First-principles data

According to DFT-r2SCAN, S transport along the Σ7 symmetric tilt grain boundary of fcc Rh (boundary plane (321), tilt axis [-111]) (remark: this method missed its lab check) has a vacancy-mediated migration barrier of substitutional S on Rh sites along [-111], as an S–vacancy pair of 0.96 eV, a vacancy-mediated migration barrier of substitutional S on Rh sites along [1-45], as an S–vacancy pair of 1.31 eV, an E_m(S_i) along [-111], interstitial or interstitialcy of 1.27 eV and an E_m(S_i) along [1-45], interstitial or interstitialcy of 1.73 eV.